AuInS2 (R-3m), +2% axial strain in the [0001] direction by PET-MAD-S 1.6+D3(BJ) (machine-learned potential) => strain energy per atom 5.897 meV atom⁻¹, uniaxial tensile stress (negative in compression) 4.083 GPa